[LAK on r2SCAN geometries] low-density non-crystalline InGaZnO4 (mass density 5.24 g/cm³), O atom (bonded to 2 In and 1 Zn; 3.54 Å from the defect) at interstitial H (charge -1; as a hydroxyl; nearest metals Ga at 2.4 Å, Zn at 2.8 Å, In at 2.9 Å, Ga at 3.0 Å and Ga at 3.2 Å) (remark: such values missed their lab check; a learned potential made the glass; it may ionize in a larger cell; metals trap two of the electrons, and in HSE06 such forms are almost never as stable as charge +1; includes a lasting rearrangement of the glass): electric quadrupole coupling constant C_Q of the O-17 nucleus = 4.01 MHz